Simulation summary

According to HSE, potassium aluminate (P6<sub>3</sub>/mmc) (remark: doubtful: it includes the strain energy of another functional's geometry) has a formation energy per atom of -2.42 eV/atom. When KAlO2 (Pbca) is measured, the formation enthalpy is -1141 kJ/mol (298 K).

According to GGA-PBEsol, ZrMoC<sub>2</sub> (R3m) has a formation energy per atom of -0.48 eV/atom.

At the RPA@r²SCAN level, VRu<sub>3</sub> (Pm-3m) shows a formation energy per atom of -0.10 eV/atom.

According to optB86b-vdW, Ta2Al (Cmcm) (remark: doubtful: it includes the strain energy of another functional's geometry) has a formation energy per atom of -0.12 eV/atom. Experiment gives Ta2Al (P42/mnm) a formation enthalpy of -0.118 eV/atom (298 K, Knudsen effusion mass spectrometry).

At the GGA-PBEsol level, Cs<sub>2</sub>GaScO<sub>4</sub> (P2/m) shows a formation energy per atom of -2.05 eV/atom.

At the GGA-PBEsol level, PbSnS<sub>2</sub> (P4/nmm) shows a formation energy per atom of -0.51 eV/atom.

At the GGA-PBEsol level, BaPt<sub>4</sub>Cd (F-43m) shows a formation energy per atom of -0.46 eV/atom.

At the HSE level, La3Sb2Te (P-3m1) shows a formation energy per atom of -1.66 eV/atom.

According to MACE-MPA-0 (machine-learned potential), ScCdNi<sub>4</sub> (F-43m) has a formation energy per atom of -0.36 eV/atom.

According to PET-OMAD-S+D3(BJ) (machine-learned potential), CsLuTe<sub>2</sub> (R-3m) has a formation energy per atom of -1.18 eV/atom.

According to r²SCAN+rVV10, WVSe3Te (P3m1) (remark: doubtful: it includes the strain energy of another functional's geometry) has a formation energy per atom of -0.58 eV/atom.

At the MS2 level, TaMoCo<sub>2</sub> (Pmmm) (remark: doubtful: it includes the strain energy of another functional's geometry) shows a formation energy per atom of -0.03 eV/atom.

According to GGA-PBEsol, Cu<sub>2</sub>InAlSe<sub>4</sub> (I-42m) has a formation energy per atom of -0.50 eV/atom.

At the r²SCAN level, Zn<sub>3</sub>Se<sub>2</sub>Te (P3m1) shows a formation energy per atom of -0.73 eV/atom.

According to r²SCAN-L, La<sub>3</sub>Ni<sub>2</sub>Au<sub>2</sub> (C2/m) (remark: doubtful: it includes the strain energy of another functional's geometry) has a formation energy per atom of -0.63 eV/atom.

According to PET-OMAD-S (machine-learned potential), InAl<sub>2</sub>SbAs<sub>2</sub> (Immm) has a formation energy per atom of -0.07 eV/atom.

According to HSE06+D3(BJ), NbS<sub>2</sub>F<sub>2</sub> (P-1) has a formation energy per atom of -1.99 eV/atom.

At the DFT-LDA level, In<sub>2</sub>AlGaSe<sub>4</sub> (Cm) (remark: doubtful: it includes the strain energy of another functional's geometry) shows a formation energy per atom of -0.50 eV/atom.

At the r²SCAN level, ScHfV<sub>2</sub>P<sub>2</sub> (I4mm) shows a formation energy per atom of -1.18 eV/atom.

At the DFT-LDA level, Si<sub>3</sub>CGe<sub>2</sub> (I-4m2) shows a formation energy per atom of 0.27 eV/atom.

At the HSE level, Pd3MgCu2 (P-3m1) shows a formation energy per atom of -0.30 eV/atom.

At the HSE level, MnTiNbAu (P4mm) shows a formation energy per atom of -0.20 eV/atom.

According to WC, NbV<sub>2</sub>B<sub>6</sub> (P6/mmm) has a formation energy per atom of -0.74 eV/atom.

According to SOGGA11, HfNbMo<sub>2</sub>C<sub>4</sub> (Pmm2) has a formation energy per atom of -0.59 eV/atom.